compound & system & functional & remark & result \\
\hline
originally adsorbate-free amorphous InGaZnO$_4$ following oxygen-to-bromine exchange (1.7 O removed per nm², 2 Br added per O removed) & cell area 1.16 nm² & r2SCAN+rVV10 & from a provisional projection; one patch of a glass that a learned potential made & ⟨ICOHP⟩ of Br–Ga bonds, added Br bound to 1 Ga -7.05 eV; mean Br-Ga bond order (ICOBI) for added Br bonded to 1 Ga 0.99 \\
α-quartz SiO$_2$ & O self-interstitial (O$_{i}$), charge -2, atom: Si with 5 O at 1.67 to 1.76 Å and 1 Si at 2.58 Å, 1.7 Å from the defect & PBEsol ΔSCF on r2SCAN geometries & such values missed their lab check; the frozen core may make Si's shifts 10 to 20% too large & binding-energy shift of the Si 2p photoemission peak from its position in the defect-free material -3.01 eV \\